## Mn2Ga2S5 (No. 164)
r²SCAN results
formation energy: -0.94 eV per atom

## melilite-type Ca2MgSi2O7, temperature: 1600
PET-MAD, by classical dynamics results
mean linear thermal expansion from 300 K to 1600 K in dynamics under a universal potential: 12.2 10⁻⁶/K

## BaNiO2 (Cmcm)
r²SCAN results
electronic permittivity: 5.26

## RhSn2 (No. 64)
r²SCAN results
calculated band gap: 0.00 eV
measured: RhSn2 (C16, I4/mcm): band gap = 0 eV (a metal, no gap)

## YGaS2 (R-3m)
HSE06 results
calculated least direct gap: 2.48 eV

## TiNbRu2 (No. 221)
PBEsol results
magnetic moment: 0.00 μB per atom

## BPS4 (I222)
optB86b-vdW results
magnetic moment: 0.00 μB per atom

## PbIBr (Aem2)
rev-vdW-DF2, at 0 K, by one route results
spontaneous polarisation: 15.2 μC/cm²

## RbCdVSe4 (No. 82)
r2SCAN+rVV10 results
remark: without LO-TO splitting
highest zone-center phonon: 365 cm⁻¹

## NaCaLaN2 (P3m1)
GW (G₀W₀@r2SCAN) results
calculated band gap: 2.72 eV

## CaMg4Rh6Sb6 (No. 229)
r²SCAN results
density: 7.25 g/cm³
cohesive energy: 3.83 eV/atom
states at Fermi level: 0.366 per eV per atom

## Hg2Sn3S8 (C2/m)
HSE06 results
calculated least direct gap: 1.63 eV